- 4H-carborundum, chromium atom occupying a carbon lattice site, 4H, C(k) site, charge state +1, 3 unpaired electrons, off-center Cr resembling an interstitial-vacancy pair, free-carrier scattering neglected, defect concentration 1×10²⁰ cm⁻³, directionally averaged: HSE06 (partly with r2SCAN force constants) + T-matrix and Boltzmann transport (remark: the same calculation in r2SCAN missed its lab check on dopants that give free carriers; the defect's scattering is probably a little low; leaves out scattering by the defect's spin or reorientation; from a small supercell, whose images affect the defect strongly) 300 K lattice thermal conductivity with phonon MFPs boundary-limited to 20 nm 21.8 W m⁻¹ K⁻¹, 300 K lattice thermal conductivity with phonon MFPs boundary-limited to 100 nm 40.7 W m⁻¹ K⁻¹, 300 K lattice thermal conductivity with phonon MFPs boundary-limited to 1000 nm 67.5 W m⁻¹ K⁻¹